Task: estimate the r2SCAN result for an In atom (bonded to 6 O; 3.92 Å from the defect) at interstitial H (charge -1; as H on metal; nearest metals Zn at 1.9 Å, In at 1.9 Å, In at 2.1 Å, In at 3.2 Å and In at 3.3 Å) in amorphous 2:2:1 indium-gallium-zinc oxide (remark: not checked against measurements; a learned potential made the glass; usually not the lowest form at this charge; without the cell's charged background, about 0.2 eV higher per unit of positive charge; with the core hole its sign may differ).
Answer: initial-state In 1s core-level shift (CLS) from the mean In binding energy in the defect-free film -0.13 eV and initial-state In 1s core-level shift (CLS) from the same atom's binding energy in the pristine structure 0.04 eV

Task: estimate the r2SCAN result for an In atom (with a share of the trapped electrons; neighbours O at 2.08, 2.23, 2.24 and 2.28 Å; nearest metal In at 2.78 Å; 2.01 Å from the defect) at an O vacancy holding one H (charge -1; as H on metal; the missing O was bonded to 3 In and 1 Zn; nearest metals In at 2.0 Å, In at 2.1 Å, Zn at 2.3 Å, In at 2.5 Å and Zn at 3.3 Å) in amorphous 2:1:1 indium-gallium-zinc oxide (remark: not checked against measurements; a learned potential made the glass; it may ionize in a larger cell; metals trap two of the electrons, and in HSE06 such forms are almost never as stable as charge +1; includes a lasting rearrangement of the glass; without the cell's charged background, about 0.2 eV higher per unit of positive charge; with the core hole its sign may differ).
Answer: initial-state In 1s core-level shift (CLS) from the mean In binding energy in the defect-free film 0.10 eV and initial-state In 1s core-level shift (CLS) from the same atom's binding energy in the pristine structure -0.17 eV